Simulation summary

Within r2SCAN, As4P3SY8 (space group R-3m, rhombohedral) is found to have a ħω_p of 3.04 eV, a root-mean-square Fermi velocity of 7.72 ×10⁵ m/s and a ρλ of 41.4 ×10⁻¹⁶ Ω m².
Within r2SCAN, Al7Ba2Sn (space group P-4m2, tetragonal) is found to have a ħω_p of 4.53 eV, a root-mean-square Fermi velocity of 8.92 ×10⁵ m/s, a ρλ of 22.8 ×10⁻¹⁶ Ω m², a ħω_p,min of 1.81 eV, a maximum plasma frequency of 5.40 eV and a ρ0λ along the best axis of 16.4 ×10⁻¹⁶ Ω m².
Within r2SCAN, C2Ga2Nb3V (space group P3m1, trigonal) is found to have a ħω_p of 3.65 eV, a root-mean-square Fermi velocity of 3.87 ×10⁵ m/s, a ρλ of 16.0 ×10⁻¹⁶ Ω m², a ħω_p,min of 2.08 eV, a maximum plasma frequency of 4.22 eV and a ρ0λ along the best axis of 12.6 ×10⁻¹⁶ Ω m².
Within r2SCAN, Mg11Rh2 (space group I-43m, cubic) is found to have a ħω_p of 4.13 eV, a root-mean-square Fermi velocity of 5.42 ×10⁵ m/s and a ρλ of 16.9 ×10⁻¹⁶ Ω m².
Within r²SCAN+rVV10, germanium arsenide (space group R-3m, rhombohedral) is found to have a ħω_p of 1.02 eV, a root-mean-square Fermi velocity of 4.65 ×10⁵ m/s, a ρλ of 224 ×10⁻¹⁶ Ω m², a ħω_p,min of 0.86 eV, a maximum plasma frequency of 1.29 eV and a ρ0λ along the best axis of 151 ×10⁻¹⁶ Ω m².
B4Mo2V (space group Immm, orthorhombic) was studied in r2SCAN, where its ħω_p equals 4.92 eV, its root-mean-square Fermi velocity equals 5.01 ×10⁵ m/s, its ρλ equals 11.0 ×10⁻¹⁶ Ω m², its ħω_p,min equals 4.62 eV, its maximum plasma frequency equals 5.24 eV and its ρ0λ along the best axis equals 10.3 ×10⁻¹⁶ Ω m².
Ba2In4IrPd (space group Amm2, orthorhombic) was studied in r2SCAN, where its ħω_p equals 3.47 eV, its root-mean-square Fermi velocity equals 5.18 ×10⁵ m/s, its ρλ equals 22.2 ×10⁻¹⁶ Ω m², its ħω_p,min equals 3.24 eV, its maximum plasma frequency equals 3.76 eV and its ρ0λ along the best axis equals 19.5 ×10⁻¹⁶ Ω m².
Within r2SCAN, Ir3Sc2Y (space group P4/mmm, tetragonal) is found to have a ħω_p of 5.13 eV, a root-mean-square Fermi velocity of 8.08 ×10⁵ m/s, a ρλ of 16.3 ×10⁻¹⁶ Ω m², a ħω_p,min of 4.41 eV, a maximum plasma frequency of 6.34 eV and a ρ0λ along the best axis of 9.82 ×10⁻¹⁶ Ω m².
FeSn3 (space group Cmce, orthorhombic) was studied in r2SCAN, where its ħω_p equals 4.09 eV, its root-mean-square Fermi velocity equals 6.05 ×10⁵ m/s, its ρλ equals 21.7 ×10⁻¹⁶ Ω m², its ħω_p,min equals 3.86 eV, its maximum plasma frequency equals 4.25 eV and its ρ0λ along the best axis equals 19.6 ×10⁻¹⁶ Ω m².
Ag2InSe4Sn (space group Pmn21, orthorhombic) was studied in r²SCAN+rVV10, where its ħω_p equals 2.48 eV, its root-mean-square Fermi velocity equals 5.79 ×10⁵ m/s, its ρλ equals 46.5 ×10⁻¹⁶ Ω m², its ħω_p,min equals 0.55 eV, its maximum plasma frequency equals 4.19 eV and its ρ0λ along the best axis equals 16.3 ×10⁻¹⁶ Ω m².
chromium(III) selenide (space group P-31c, trigonal) was studied in r2SCAN, where its ħω_p equals 0.64 eV, its root-mean-square Fermi velocity equals 2.97 ×10⁵ m/s, its ρλ equals 388 ×10⁻¹⁶ Ω m², its ħω_p,min equals 0.42 eV, its maximum plasma frequency equals 0.94 eV and its ρ0λ along the best axis equals 192 ×10⁻¹⁶ Ω m².
AuPtTe4 (space group C2/m, monoclinic) was studied in r²SCAN+rVV10, where its ħω_p equals 4.73 eV, its root-mean-square Fermi velocity equals 7.83 ×10⁵ m/s, its ρλ equals 18.5 ×10⁻¹⁶ Ω m², its ħω_p,min equals 3.43 eV, its maximum plasma frequency equals 5.56 eV and its ρ0λ along the best axis equals 14.1 ×10⁻¹⁶ Ω m².
La2N2Zn (space group I4/mmm, tetragonal) was studied in r2SCAN, where its ħω_p equals 4.20 eV, its root-mean-square Fermi velocity equals 5.92 ×10⁵ m/s, its ρλ equals 17.7 ×10⁻¹⁶ Ω m², its ħω_p,min equals 3.53 eV, its maximum plasma frequency equals 5.29 eV and its ρ0λ along the best axis equals 12.6 ×10⁻¹⁶ Ω m².
AgPd2Rh3Se8 (space group R3m, rhombohedral) was studied in r2SCAN, where its ħω_p equals 2.27 eV, its root-mean-square Fermi velocity equals 2.56 ×10⁵ m/s, its ρλ equals 25.9 ×10⁻¹⁶ Ω m², its ħω_p,min equals 2.18 eV, its maximum plasma frequency equals 2.31 eV and its ρ0λ along the best axis equals 24.3 ×10⁻¹⁶ Ω m².
FePrSi2 (space group Cmcm, orthorhombic) was studied in r2SCAN, where its ħω_p equals 1.90 eV, its root-mean-square Fermi velocity equals 2.58 ×10⁵ m/s, its ρλ equals 38.9 ×10⁻¹⁶ Ω m², its ħω_p,min equals 1.83 eV, its maximum plasma frequency equals 1.97 eV and its ρ0λ along the best axis equals 36.5 ×10⁻¹⁶ Ω m².
C2MnY2 (space group Pnma, orthorhombic) was studied in r2SCAN, where its ħω_p equals 2.68 eV, its root-mean-square Fermi velocity equals 4.24 ×10⁵ m/s, its ρλ equals 29.7 ×10⁻¹⁶ Ω m², its ħω_p,min equals 1.25 eV, its maximum plasma frequency equals 3.27 eV and its ρ0λ along the best axis equals 20.0 ×10⁻¹⁶ Ω m².
In4PtRh (space group P4/mmm, tetragonal) was studied in r2SCAN, where its ħω_p equals 6.96 eV, its root-mean-square Fermi velocity equals 9.61 ×10⁵ m/s, its ρλ equals 10.1 ×10⁻¹⁶ Ω m², its ħω_p,min equals 6.74 eV, its maximum plasma frequency equals 7.07 eV and its ρ0λ along the best axis equals 9.78 ×10⁻¹⁶ Ω m².
Within r2SCAN, Co3La5Y (space group C2/m, monoclinic) is found to have a ħω_p of 2.05 eV, a root-mean-square Fermi velocity of 2.59 ×10⁵ m/s, a ρλ of 32.5 ×10⁻¹⁶ Ω m², a ħω_p,min of 1.80 eV, a maximum plasma frequency of 2.25 eV and a ρ0λ along the best axis of 27.7 ×10⁻¹⁶ Ω m².
Within r²SCAN+rVV10, Ba2PdSb2 (space group C2/m, monoclinic) is found to have a ħω_p of 1.97 eV, a root-mean-square Fermi velocity of 3.23 ×10⁵ m/s, a ρλ of 46.8 ×10⁻¹⁶ Ω m², a ħω_p,min of 0.94 eV, a maximum plasma frequency of 2.99 eV and a ρ0λ along the best axis of 24.2 ×10⁻¹⁶ Ω m².
Within r2SCAN, NiRh2Se2 (space group Ibam) is found to have a ħω_p of 2.54 eV, a root-mean-square Fermi velocity of 3.18 ×10⁵ m/s, a ρλ of 26.2 ×10⁻¹⁶ Ω m², a ħω_p,min of 2.01 eV, a maximum plasma frequency of 2.89 eV and a ρ0λ along the best axis of 20.5 ×10⁻¹⁶ Ω m².
Within r2SCAN, Hf2WZn (space group P4/mmm, tetragonal) is found to have a ħω_p of 4.68 eV, a root-mean-square Fermi velocity of 4.60 ×10⁵ m/s, a ρλ of 10.8 ×10⁻¹⁶ Ω m², a ħω_p,min of 3.68 eV, a maximum plasma frequency of 5.11 eV and a ρ0λ along the best axis of 9.06 ×10⁻¹⁶ Ω m².
Within r²SCAN+rVV10, Ca3N (space group P63/mcm, hexagonal) is found to have a ħω_p of 3.25 eV, a root-mean-square Fermi velocity of 5.09 ×10⁵ m/s, a ρλ of 24.1 ×10⁻¹⁶ Ω m², a ħω_p,min of 2.74 eV, a maximum plasma frequency of 4.08 eV and a ρ0λ along the best axis of 16.0 ×10⁻¹⁶ Ω m².
Within r2SCAN, Cr3P (space group Pm-3n) is found to have a ħω_p of 5.48 eV, a root-mean-square Fermi velocity of 4.40 ×10⁵ m/s and a ρλ of 7.27 ×10⁻¹⁶ Ω m².
Fe5Ni7 (space group C2/m, monoclinic) was studied in r2SCAN, where its ħω_p equals 5.95 eV, its root-mean-square Fermi velocity equals 4.93 ×10⁵ m/s, its ρλ equals 9.54 ×10⁻¹⁶ Ω m², its ħω_p,min equals 5.44 eV, its maximum plasma frequency equals 6.69 eV and its ρ0λ along the best axis equals 6.20 ×10⁻¹⁶ Ω m².
Within r²SCAN+rVV10, Pu3Sb (space group Pm-3m, cubic) is found to have a ħω_p of 3.13 eV, a root-mean-square Fermi velocity of 1.71 ×10⁵ m/s, a ρλ of 13.8 ×10⁻¹⁶ Ω m² and a charge-current spin polarization Pj of -45 %.
C3MoTi2 (space group Pnma, orthorhombic) was studied in r2SCAN, where its ħω_p equals 3.83 eV, its root-mean-square Fermi velocity equals 4.53 ×10⁵ m/s, its ρλ equals 16.0 ×10⁻¹⁶ Ω m², its ħω_p,min equals 2.15 eV, its maximum plasma frequency equals 5.26 eV and its ρ0λ along the best axis equals 8.84 ×10⁻¹⁶ Ω m².
Within r2SCAN, Ta4Nb7 (space group P-1) is found to have a ħω_p of 6.55 eV, a root-mean-square Fermi velocity of 4.75 ×10⁵ m/s, a ρλ of 5.97 ×10⁻¹⁶ Ω m², a ħω_p,min of 6.36 eV, a maximum plasma frequency of 6.72 eV and a ρ0λ along the best axis of 5.68 ×10⁻¹⁶ Ω m².
Within r2SCAN, Ag4BaZn4 (space group I4/m, tetragonal) is found to have a ħω_p of 4.72 eV, a root-mean-square Fermi velocity of 6.93 ×10⁵ m/s, a ρλ of 17.1 ×10⁻¹⁶ Ω m², a ħω_p,min of 4.23 eV, a maximum plasma frequency of 5.59 eV and a ρ0λ along the best axis of 13.0 ×10⁻¹⁶ Ω m².
Ba3InPt (space group C2/m, monoclinic) was studied in r2SCAN, where its ħω_p equals 1.97 eV, its root-mean-square Fermi velocity equals 3.02 ×10⁵ m/s, its ρλ equals 43.2 ×10⁻¹⁶ Ω m², its ħω_p,min equals 1.56 eV, its maximum plasma frequency equals 2.40 eV and its ρ0λ along the best axis equals 33.0 ×10⁻¹⁶ Ω m².
MnNbSi (space group Pnma, orthorhombic) was studied in r2SCAN, where its ħω_p equals 2.31 eV, its root-mean-square Fermi velocity equals 3.16 ×10⁵ m/s, its ρλ equals 30.8 ×10⁻¹⁶ Ω m², its ħω_p,min equals 2.23 eV, its maximum plasma frequency equals 2.42 eV and its ρ0λ along the best axis equals 27.6 ×10⁻¹⁶ Ω m².
Al3FeGe2Ti3 (space group P-62m, hexagonal) was studied in r2SCAN, where its ħω_p equals 1.99 eV, its root-mean-square Fermi velocity equals 2.27 ×10⁵ m/s, its ρλ equals 33.7 ×10⁻¹⁶ Ω m², its ħω_p,min equals 0.99 eV, its maximum plasma frequency equals 2.33 eV and its ρ0λ along the best axis equals 25.6 ×10⁻¹⁶ Ω m².
Within r2SCAN, Y2Nb4Al3C3 (space group C2/c) is found to have a ħω_p of 2.04 eV, a root-mean-square Fermi velocity of 2.34 ×10⁵ m/s, a ρλ of 30.4 ×10⁻¹⁶ Ω m², a ħω_p,min of 1.84 eV, a maximum plasma frequency of 2.33 eV and a ρ0λ along the best axis of 23.9 ×10⁻¹⁶ Ω m².